[hybrid DFT (HSE06)] Na5InCl8 [#65]: computed lowest direct bandgap = 5.27 eV
[hybrid DFT (HSE06)] Cu2HgSiTe2S2 [#5]: computed lowest direct bandgap = 1.01 eV, bandgap calculated with spin–orbit coupling (SOC) = 0.95 eV
[r2SCAN+rVV10] Rb3Li2I5 [Imm2]: net spin moment = 0.0 μ_B/atom
[DFT (r2SCAN)] Th5Ni6 [#65]: net spin moment = 0.0 μ_B/atom